Computed values

## gaseous [Cd(OEt)2]2
PBE0-D3(BJ) results
dipole moment: 0.03 D
HOMO energy: -6.72 eV
calculated HOMO-LUMO gap: 5.38 eV
zero-point energy: 730.7 kJ/mol
standard entropy at 298 K: 681 J/(mol K)
harmonic wavenumber of the strongest infrared band: 1155 cm-1